Simulation summary

formula & symmetry & case & functional & result \\
\hline
Ba$_2$Ga$_2$O$_5$ & C2/m, no. 12 & - & PET-OMAD-S (machine-learned potential) & G$_H$ 47.30 GPa; Hill-averaged Young's modulus 121.9 GPa; isotropic Poisson ratio (VRH) 0.289; longitudinal acoustic velocity (polycrystalline average) 5.107 km/s; polycrystalline shear wave velocity 2.783 km/s; Θ$_D$ (elastic) 375.3 K \\
Fe$_6$Co$_3$Ni & Amm2, no. 38 & - & DFT-PBEsol & mean interatomic distance between nickel and its 8 nearest neighbouring atoms 2.424 Å \\
Hf$_2$PdNi$_3$Al$_2$ & P$\bar{4}$m2, no. 115 & - & hybrid DFT (HSE06) & density of electronic states g(E) within roughly 0.2 eV on either side of the Fermi level 0.497 states/eV per atom \\
RhPt$_5$ & Cmmm, no. 65 & under biaxial strain of -1.5% in the (010) plane & DFT-PBEsol & lowest q = 0 optical phonon frequency ν$_{opt}$ (minus sign if imaginary) 102.9 1/cm \\